Relaxed structures from a DFT study of interstitial Al at the 90° Shockley partial in Si (Fd-3m)

They can include metastable forms and reference structures, such as a clean host or a free molecule. Learned potentials proposed many of the starting structures, and made any amorphous part.

The defect in the dipole's cell (AlSi576, charge -1), relaxed in r2SCAN:
577
Lattice="18.8433 -18.9121 -0.0004 21.0148 18.9121 -0.0003 0 0 15.3992" pbc="T T T"
Si 16.478 -12.987 0.029
Si 23.095 -12.999 0.044
Si 18.687 -12.212 0.031
Si 25.266 -12.162 0.04
Si 11.967 -9.801 0.022
Si 7.477 -6.658 0.045
Si 9.705 -5.785 0.043
Si 31.763 -2.813 0.03
Si 35.403 2.773 0.048
Si 30.855 3.507 0.021
Si 30.809 5.889 0.027
Si 26.277 6.636 0.003
Si 33.018 6.732 0.028
Si 26.277 9.025 0.012
Si 21.796 9.835 0.003
Si 28.506 9.858 0.027
Si 15.16 12.183 0.013
Si 21.757 12.197 0.028
Si 17.342 12.999 0.016
Si 23.972 12.986 0.041
Si 17.247 15.35 0.049
Si 21.021 -16.16 0.085
Si 16.592 -15.345 0.056
Si 9.691 -3.371 0.066
Si 5.067 -2.756 0.098
Si 38.016 -0.393 0.116
Si 35.792 0.421 0.115
Si 8.657 2.896 0.129
Si 4.353 3.56 0.095
Si 23.872 15.347 0.075
Si 19.428 16.153 0.063
Si 31.572 -0.469 0.17
Si 4.746 -0.4 0.248
Si 2.492 0.394 0.166
Si 9.093 0.618 0.532
Si 27.122 0.767 0.7
Si 11.357 0.631 1.433
Si 15.732 -0.391 1.702
Si 13.142 -3.466 1.829
Si 28.512 -2.915 1.807
Si 15.437 -2.736 1.831
Si 28.545 -0.609 1.753
Si 17.991 0.392 1.778
Si 18.298 2.74 1.831
Si 11.783 2.911 1.789
Si 13.996 3.605 1.81
Si 14.058 5.945 1.846
Si 21.934 -9.873 1.926
Si 15.308 -9.823 1.924
Si 28.522 -9.794 1.871
Si 17.533 -9.056 1.919
Si 24.128 -9.074 1.92
Si 17.545 -6.697 1.885
Si 24.119 -6.742 1.891
Si 30.71 -6.734 1.858
Si 26.323 -5.991 1.874
Si 19.77 -5.922 1.884
Si 32.895 -5.933 1.928
Si 13.088 -5.842 1.88
Si 26.332 -3.676 1.878
Si 19.861 -3.566 1.855
Si 22.085 -2.778 1.862
Si 22.395 -0.435 1.908
Si 25.095 2.646 1.886
Si 20.543 3.532 1.855
Si 27.392 3.469 1.886
Si 20.652 5.893 1.882
Si 27.417 5.869 1.941
Si 16.266 6.71 1.871
Si 22.893 6.673 1.9
Si 29.657 6.676 1.947
Si 9.695 6.801 1.865
Si 22.913 9.04 1.922
Si 16.281 9.056 1.9
Si 29.637 9.061 1.949
Si 25.143 9.831 1.931
Si 11.894 9.85 1.865
Si 18.482 9.851 1.912
Si 18.439 12.206 1.941
Si 17.711 -16.149 1.996
Si 19.906 -15.362 2.004
Si 13.141 -12.973 1.957
Si 19.793 -13.009 1.965
Si 15.357 -12.19 1.952
Si 21.988 -12.22 1.964
Si 10.838 -8.998 1.95
Si 10.834 -6.604 1.956
Si 6.321 -5.893 1.976
Si 32.819 -3.591 1.962
Si 6.245 -3.521 2.011
Si 34.979 -2.753 1.97
Si 8.464 -2.652 2.026
Si 34.735 -0.388 2.038
Si 24.679 0.295 1.989
Si 5.451 2.762 2.031
Si 32.05 2.751 1.959
Si 34.258 3.572 1.97
Si 7.577 3.658 2.04
Si 7.518 5.99 1.971
Si 25.112 12.203 1.96
Si 20.641 12.993 1.956
Si 20.537 15.351 1.988
Si 22.735 16.142 2.006
Si 1.426 -0.408 2.087
Si 32.521 0.412 2.091
Si 39.037 0.403 2.065
Si 5.814 0.415 2.198
Si 8.091 -0.314 2.389
Si 12.373 -0.302 3.426
Si 14.663 0.41 3.604
Si 12.019 -2.643 3.746
Si 19.024 -0.408 3.726
Si 29.287 0.407 3.68
Si 15.005 2.754 3.726
Si 10.783 3.761 3.739
Si 25.224 -9.838 3.85
Si 20.837 -9.084 3.848
Si 27.424 -9.062 3.805
Si 14.191 -9.025 3.847
Si 14.199 -6.652 3.811
Si 20.839 -6.735 3.817
Si 27.407 -6.746 3.8
Si 23.043 -5.958 3.818
Si 29.61 -5.993 3.78
Si 16.445 -5.898 3.806
Si 29.566 -3.67 3.752
Si 23.086 -3.62 3.797
Si 16.53 -3.538 3.767
Si 25.289 -2.898 3.818
Si 18.783 -2.761 3.776
Si 21.256 0.395 3.761
Si 21.629 2.737 3.776
Si 28.656 2.708 3.778
Si 17.231 3.537 3.756
Si 23.912 3.509 3.767
Si 17.335 5.895 3.789
Si 24.005 5.882 3.82
Si 10.789 6.065 3.777
Si 19.555 6.688 3.805
Si 26.251 6.68 3.828
Si 13.003 6.757 3.773
Si 19.579 9.048 3.832
Si 12.997 9.081 3.785
Si 21.798 9.834 3.847
Si 15.193 9.859 3.821
Si 15.149 12.2 3.847
Si 21.021 -16.163 3.937
Si 16.578 -15.352 3.917
Si 16.47 -12.993 3.886
Si 23.092 -13.005 3.896
Si 18.68 -12.217 3.886
Si 25.264 -12.169 3.892
Si 18.628 -9.861 3.851
Si 11.961 -9.807 3.875
Si 7.479 -6.657 3.897
Si 9.707 -5.784 3.894
Si 9.694 -3.371 3.916
Si 5.07 -2.757 3.948
Si 31.696 -2.782 3.866
Si 35.384 2.769 3.918
Si 30.88 3.53 3.883
Si 4.353 3.557 3.946
Si 30.804 5.899 3.879
Si 33.018 6.726 3.885
Si 26.266 9.055 3.859
Si 28.506 9.86 3.877
Si 21.759 12.196 3.875
Si 17.334 13.008 3.864
Si 23.974 12.986 3.888
Si 23.875 15.346 3.924
Si 17.231 15.362 3.896
Si 19.416 16.156 3.915
Si 25.698 -0.611 3.986
Si 31.451 -0.421 3.995
Si 37.953 -0.397 3.99
Si 2.498 0.393 4.019
Si 35.694 0.407 4.01
Si 8.658 2.897 3.977
Si 4.751 -0.4 4.098
Si 9.098 0.619 4.38
Si 27.864 -0.605 5.164
Si 11.362 0.632 5.28
Si 28.454 -2.857 5.62
Si 15.719 -0.393 5.564
Si 17.972 0.394 5.646
Si 11.786 2.912 5.638
Si 28.523 -9.805 5.725
Si 24.109 -6.755 5.748
Si 30.715 -6.764 5.694
Si 17.539 -6.702 5.739
Si 26.314 -6.03 5.739
Si 13.079 -5.852 5.733
Si 19.764 -5.921 5.74
Si 26.32 -3.725 5.728
Si 19.847 -3.563 5.714
Si 13.136 -3.472 5.682
Si 22.07 -2.769 5.722
Si 15.43 -2.74 5.686
Si 22.272 -0.413 5.695
Si 24.49 0.362 5.722
Si 18.292 2.741 5.683
Si 24.986 2.695 5.693
Si 27.323 3.434 5.66
Si 20.537 3.536 5.699
Si 13.999 3.604 5.658
Si 27.364 5.83 5.726
Si 14.06 5.945 5.692
Si 20.647 5.896 5.729
Si 16.268 6.708 5.714
Si 22.887 6.678 5.741
Si 9.697 6.793 5.717
Si 16.282 9.055 5.737
Si 11.899 9.827 5.71
Si 17.712 -16.152 5.848
Si 13.117 -13.002 5.818
Si 19.792 -13.012 5.817
Si 15.339 -12.206 5.809
Si 21.987 -12.225 5.816
Si 21.93 -9.878 5.779
Si 15.298 -9.838 5.778
Si 17.525 -9.063 5.773
Si 24.122 -9.084 5.774
Si 10.82 -9.021 5.803
Si 10.824 -6.619 5.809
Si 6.32 -5.891 5.826
Si 32.885 -5.931 5.763
Si 32.801 -3.583 5.784
Si 34.96 -2.753 5.821
Si 31.997 2.708 5.845
Si 34.219 3.54 5.842
Si 7.519 5.985 5.823
Si 29.618 6.633 5.797
Si 22.91 9.044 5.77
Si 29.616 9.036 5.805
Si 18.483 9.849 5.757
Si 25.137 9.841 5.783
Si 18.439 12.205 5.783
Si 25.109 12.21 5.812
Si 20.642 12.99 5.802
Si 20.537 15.347 5.832
Si 19.906 -15.364 5.855
Si 6.247 -3.521 5.861
Si 8.466 -2.651 5.875
Si 1.425 -0.412 5.93
Si 34.573 -0.406 5.937
Si 39.034 0.399 5.905
Si 5.454 2.76 5.881
Si 7.58 3.655 5.891
Si 22.735 16.138 5.853
Si 32.264 0.343 6.043
Si 5.823 0.414 6.045
Si 8.099 -0.314 6.238
Si 12.364 -0.303 7.28
Si 27.72 0.333 7.33
Si 29.575 -3.688 7.542
Si 14.65 0.413 7.461
Si 29.609 -6.008 7.593
Si 23.139 -3.566 7.648
Si 16.521 -3.545 7.621
Si 18.775 -2.761 7.635
Si 25.349 -2.783 7.633
Si 12.014 -2.645 7.597
Si 19.025 -0.406 7.59
Si 25.514 -0.418 7.649
Si 21.265 0.398 7.63
Si 28.356 2.637 7.616
Si 21.616 2.744 7.629
Si 15.003 2.757 7.579
Si 17.229 3.541 7.61
Si 23.894 3.517 7.629
Si 10.786 3.756 7.59
Si 17.333 5.899 7.639
Si 10.792 6.06 7.629
Si 13.007 6.749 7.623
Si 13.001 9.071 7.633
Si 16.471 -12.994 7.737
Si 23.095 -13.005 7.746
Si 18.683 -12.212 7.736
Si 25.265 -12.172 7.743
Si 11.929 -9.854 7.726
Si 18.635 -9.854 7.702
Si 25.226 -9.842 7.701
Si 14.167 -9.053 7.698
Si 20.846 -9.068 7.699
Si 27.427 -9.075 7.661
Si 27.414 -6.763 7.655
Si 7.474 -6.661 7.747
Si 14.185 -6.672 7.663
Si 20.856 -6.713 7.669
Si 16.435 -5.909 7.659
Si 23.064 -5.918 7.668
Si 9.702 -5.789 7.745
Si 31.728 -2.864 7.741
Si 30.721 3.362 7.737
Si 30.719 5.785 7.734
Si 23.989 5.884 7.666
Si 19.555 6.688 7.657
Si 26.246 6.652 7.661
Si 32.954 6.658 7.736
Si 19.578 9.048 7.681
Si 26.264 9.037 7.698
Si 15.198 9.849 7.66
Si 21.797 9.831 7.699
Si 28.498 9.854 7.728
Si 15.155 12.186 7.676
Si 21.758 12.193 7.725
Si 17.337 12.999 7.708
Si 23.973 12.985 7.741
Si 17.234 15.353 7.735
Si 21.027 -16.163 7.784
Si 16.579 -15.354 7.766
Si 9.69 -3.374 7.767
Si 5.07 -2.758 7.796
Si 37.948 -0.403 7.818
Si 35.684 0.395 7.834
Si 35.385 2.759 7.768
Si 8.66 2.895 7.828
Si 4.356 3.557 7.795
Si 23.875 15.344 7.773
Si 19.417 16.15 7.757
Si 4.758 -0.401 7.941
Si 2.509 0.393 7.856
Si 31.255 -0.58 8.055
Si 9.098 0.617 8.234
Si 28.985 -0.612 9.02
Si 11.361 0.631 9.137
Si 15.714 -0.393 9.416
Si 30.718 -6.761 9.528
Si 26.408 -3.602 9.542
Si 13.132 -3.475 9.532
Si 28.619 -2.887 9.486
Si 15.425 -2.741 9.538
Si 17.965 0.396 9.501
Si 18.292 2.743 9.537
Si 11.787 2.911 9.491
Si 14 3.606 9.514
Si 14.061 5.947 9.548
Si 21.949 -9.856 9.626
Si 15.295 -9.843 9.625
Si 28.527 -9.812 9.578
Si 17.524 -9.062 9.621
Si 24.143 -9.051 9.62
Si 17.542 -6.7 9.588
Si 24.152 -6.709 9.59
Si 32.91 -5.986 9.611
Si 13.074 -5.856 9.582
Si 19.771 -5.915 9.589
Si 26.357 -5.939 9.568
Si 32.85 -3.662 9.635
Si 19.861 -3.556 9.563
Si 22.09 -2.756 9.571
Si 22.324 -0.402 9.56
Si 24.559 0.397 9.591
Si 24.966 2.734 9.576
Si 20.539 3.537 9.562
Si 27.269 3.486 9.556
Si 20.646 5.897 9.585
Si 27.343 5.86 9.597
Si 16.269 6.711 9.568
Si 22.887 6.67 9.604
Si 9.699 6.788 9.569
Si 22.91 9.037 9.624
Si 16.281 9.058 9.589
Si 11.899 9.829 9.551
Si 18.485 9.844 9.609
Si 25.142 9.822 9.634
Si 18.44 12.199 9.631
Si 17.724 -16.148 9.69
Si 19.916 -15.356 9.7
Si 13.105 -13.017 9.661
Si 19.803 -13.001 9.664
Si 15.331 -12.212 9.653
Si 21.997 -12.208 9.663
Si 10.814 -9.028 9.652
Si 10.821 -6.624 9.658
Si 6.317 -5.894 9.676
Si 6.244 -3.523 9.71
Si 34.984 -2.769 9.666
Si 8.463 -2.653 9.726
Si 39.059 0.404 9.722
Si 31.976 2.659 9.678
Si 5.454 2.759 9.73
Si 34.199 3.525 9.676
Si 7.579 3.654 9.741
Si 7.52 5.984 9.673
Si 29.604 6.624 9.652
Si 29.612 9.028 9.653
Si 25.11 12.197 9.661
Si 20.643 12.985 9.652
Si 20.537 15.342 9.678
Si 22.735 16.137 9.699
Si 1.44 -0.412 9.763
Si 34.639 -0.415 9.778
Si 32.355 0.309 9.894
Si 5.818 0.413 9.895
Si 8.093 -0.316 10.088
Si 12.369 -0.303 11.134
Si 28.052 0.326 11.073
Si 14.659 0.412 11.32
Si 29.652 -3.738 11.425
Si 12.014 -2.644 11.448
Si 19.033 -0.407 11.435
Si 25.759 -0.42 11.408
Si 28.422 2.651 11.448
Si 15.006 2.757 11.433
Si 10.784 3.757 11.441
Si 18.644 -9.846 11.548
Si 25.23 -9.834 11.547
Si 20.856 -9.057 11.545
Si 27.425 -9.056 11.501
Si 14.17 -9.048 11.545
Si 14.187 -6.669 11.51
Si 20.874 -6.701 11.514
Si 27.422 -6.738 11.49
Si 29.637 -6.042 11.458
Si 16.436 -5.906 11.505
Si 23.087 -5.9 11.51
Si 16.525 -3.544 11.468
Si 23.178 -3.546 11.486
Si 18.779 -2.76 11.48
Si 25.4 -2.757 11.461
Si 21.272 0.396 11.476
Si 21.62 2.742 11.494
Si 17.234 3.541 11.467
Si 23.897 3.514 11.526
Si 17.335 5.9 11.494
Si 23.992 5.881 11.537
Si 10.791 6.061 11.482
Si 19.559 6.685 11.517
Si 26.247 6.653 11.544
Si 13.003 6.762 11.475
Si 19.579 9.045 11.536
Si 12.996 9.088 11.488
Si 15.199 9.844 11.521
Si 15.161 12.177 11.547
Si 21.027 -16.161 11.632
Si 16.588 -15.346 11.604
Si 16.479 -12.987 11.579
Si 23.097 -13.001 11.594
Si 18.69 -12.204 11.58
Si 25.267 -12.166 11.591
Si 11.935 -9.847 11.574
Si 7.474 -6.66 11.596
Si 9.702 -5.788 11.594
Si 9.689 -3.373 11.616
Si 31.812 -2.93 11.585
Si 5.067 -2.758 11.645
Si 38.014 -0.397 11.644
Si 35.786 0.412 11.638
Si 35.397 2.765 11.599
Si 30.755 3.383 11.58
Si 4.357 3.56 11.643
Si 30.737 5.797 11.58
Si 32.966 6.668 11.581
Si 26.266 9.037 11.563
Si 21.8 9.824 11.556
Si 28.5 9.854 11.579
Si 21.758 12.189 11.577
Si 17.343 12.992 11.559
Si 23.973 12.978 11.59
Si 17.245 15.342 11.588
Si 23.873 15.341 11.621
Si 19.426 16.149 11.604
Si 2.501 0.394 11.704
Si 8.658 2.895 11.679
Si 4.751 -0.401 11.791
Si 31.445 -0.642 11.874
Si 9.092 0.617 12.083
Si 29.24 -0.613 12.799
Si 11.355 0.631 12.985
Si 28.645 -2.841 13.31
Si 15.736 -0.393 13.271
Si 11.784 2.91 13.341
Si 28.525 -9.797 13.423
Si 30.722 -6.751 13.412
Si 17.548 -6.695 13.432
Si 24.159 -6.701 13.437
Si 19.776 -5.914 13.432
Si 26.369 -5.923 13.41
Si 13.08 -5.849 13.43
Si 19.873 -3.556 13.402
Si 26.434 -3.584 13.379
Si 13.137 -3.47 13.38
Si 22.103 -2.761 13.405
Si 15.432 -2.738 13.386
Si 22.393 -0.413 13.364
Si 17.999 0.392 13.362
Si 24.655 0.355 13.36
Si 18.302 2.741 13.394
Si 25.025 2.696 13.447
Si 27.33 3.438 13.416
Si 20.55 3.529 13.428
Si 13.995 3.61 13.361
Si 20.654 5.89 13.444
Si 14.057 5.952 13.397
Si 16.267 6.711 13.421
Si 9.696 6.799 13.416
Si 16.281 9.057 13.448
Si 11.899 9.839 13.419
Si 17.723 -16.145 13.537
Si 19.916 -15.354 13.548
Si 13.127 -12.995 13.505
Si 19.803 -12.999 13.511
Si 15.347 -12.199 13.498
Si 21.998 -12.206 13.511
Si 21.952 -9.853 13.473
Si 15.305 -9.831 13.471
Si 17.531 -9.056 13.466
Si 10.823 -9.016 13.5
Si 24.147 -9.044 13.466
Si 10.826 -6.616 13.505
Si 32.916 -5.975 13.484
Si 6.318 -5.893 13.526
Si 32.862 -3.649 13.529
Si 35.004 -2.768 13.52
Si 32.023 2.679 13.508
Si 34.229 3.547 13.514
Si 27.377 5.824 13.46
Si 7.519 5.988 13.522
Si 29.626 6.637 13.501
Si 22.897 6.662 13.474
Si 22.914 9.033 13.484
Si 29.622 9.036 13.5
Si 18.483 9.847 13.461
Si 25.144 9.825 13.493
Si 18.441 12.201 13.487
Si 25.11 12.199 13.515
Si 20.642 12.989 13.502
Si 20.538 15.346 13.531
Si 6.243 -3.521 13.56
Si 8.461 -2.652 13.575
Si 1.441 -0.409 13.62
Si 34.794 -0.402 13.575
Si 32.584 0.349 13.644
Si 39.061 0.407 13.583
Si 5.451 2.761 13.58
Si 7.578 3.657 13.59
Si 22.736 16.139 13.55
Si 5.81 0.414 13.747
Si 8.088 -0.315 13.939
Si 12.366 -0.302 14.978
Al 29.394 0.409 14.977
Si 14.652 0.413 15.158
Si 27.427 -9.043 15.349
Si 27.42 -6.721 15.341
Si 29.624 -5.974 15.323
Si 23.118 -3.613 15.333
Si 29.612 -3.648 15.288
Si 16.54 -3.533 15.314
Si 25.335 -2.902 15.323
Si 18.797 -2.756 15.324
Si 12.016 -2.643 15.296
Si 25.477 -0.597 15.318
Si 19.105 -0.41 15.286
Si 21.38 0.375 15.332
Si 21.657 2.726 15.349
Si 15.002 2.757 15.278
Si 28.56 2.758 15.335
Si 17.227 3.542 15.312
Si 10.782 3.76 15.289
Si 17.333 5.9 15.343
Si 10.789 6.065 15.329
Si 13.002 6.759 15.328
Si 12.996 9.084 15.345
Si 18.634 -9.857 15.396
Si 25.23 -9.828 15.396
Si 20.842 -9.079 15.394
Si 14.195 -9.018 15.393
Si 20.847 -6.731 15.361
Si 14.205 -6.646 15.358
Si 16.452 -5.893 15.352
Si 23.05 -5.949 15.359
Si 23.94 3.477 15.384
Si 24.023 5.854 15.395
Si 19.553 6.69 15.363
Si 19.578 9.05 15.386
Si 15.198 9.848 15.379
